{"formula": "Cd2WVN4", "sg": "P-6m2", "xc": "DFT-r2SCAN", "density of electronic states g(E) within roughly 0.2 eV on either side of the Fermi level [states/eV per atom]": 0.262, "spin polarisation near the Fermi level [%]": -51.90, "largest single-site spin moment (m_max) [μB]": 0.944}
{"formula": "Mo4TiSe8Te2", "sg": "P3m1", "case": "at the lattice parameters of Hf4TiSe8Te2", "xc": "DFT-HSE06", "theoretical Eg [eV]": 0.00}
{"formula": "Cu2Sc3AlO8", "sg": "R-3m", "xc": "SevenNet-l3i5 (machine-learned potential)", "enthalpy of formation [eV atom⁻¹]": -2.45}
{"formula": "MoAg4", "sg": "I4/m", "xc": "MACE-MPA-0 (machine-learned potential)", "modulus of rigidity (Hill average) [GPa]": 36.15, "aggregate Young's modulus Y (VRH) [GPa]": 96.85, "stiffness matrix element C11 [GPa]": 135.9, "stiffness matrix element C12 [GPa]": 75.56, "stiffness matrix element C13 [GPa]": 87.42, "stiffness matrix element C33 [GPa]": 133.9}
{"formula": "indium(II) sulfide", "sg": "Pnnm", "xc": "mBJ", "remark": "doubtful", "imaginary refractive index (589 nm)": 0.000}
{"formula": "NbCoNi2Al4", "sg": "P4/mmm", "xc": "DFT-PBEsol", "mean atomic volume [Å³/atom]": 12.9}
{"formula": "In6NSb2PAs2", "sg": "Cm", "case": "(001)-plane biaxial strain: +1.2%", "xc": "DFT-PBEsol", "mean atomic volume [Å³/atom]": 27.3}
{"formula": "tetragonal yttrium digermanate", "xc": "MACE-MPA-0 (machine-learned potential)", "enthalpy of formation [eV atom⁻¹]": -2.77}
{"formula": "fcc elemental tantalum", "xc": "MACE-MPA-0 (machine-learned potential)", "relative energy E_rel (reference: Pm-3n structure) [meV/atom]": 261.0}
{"formula": "TiNiSi4", "sg": "F222", "xc": "DFT-r2SCAN", "mean atomic volume [Å³/atom]": 13.1}
{"formula": "Fe7Pd", "sg": "Pmmm", "xc": "rVV10", "lowest q = 0 optical phonon frequency ν_opt (minus sign if imaginary) [cm-1]": 82.15}
{"formula": "Li2GeTe3", "sg": "Cm", "case": "Cm order", "xc": "PBEsol+D3(BJ)", "remark": "doubtful: it includes the strain energy of another functional's geometry", "enthalpy of formation [eV atom⁻¹]": -0.41}